Computed values

r2SCAN on HSE06 geometries gives a nitrogen–aluminum defect pair (N_O–Al_In) in bixbyite indium oxide (charge 0, spin 1/2, on the In site with 6 O at a mean 2.18 Å, about C1 symmetry, nucleus: In with 5 O at 2.14 to 2.29 Å and 1 N at 2.22 Å, 2.22 Å from the atom with the most spin) (remark: the isotropic part lacks core polarization) an isotropic hyperfine coupling constant a_iso for ¹¹⁵In of -180 MHz and an anisotropic ¹¹⁵In hyperfine interaction constant b (A∥ = a + 2b) of -3.65 MHz.